Task: estimate the r2SCAN result for Pt2Ag5 (space group No. 12).
Answer: shear modulus 39.9 GPa, Young's modulus 109 GPa, Poisson ratio 0.37, density 13.3 g/cm³, hydrostatic bulk modulus 138 GPa and universal anisotropy index 1.3